DFT results

HISS predicts that N_O in a-InGaZnO4 (first shell of the O site before the defect is introduced: Ga at 1.82 Å, In at 2.10 and 2.11 Å) (remark: a learned potential made the glass; not checked against measurements, and a related check on crystals missed; a single hole may be bound too weakly; one site in one model) has an effective correlation energy U of 1.40 eV.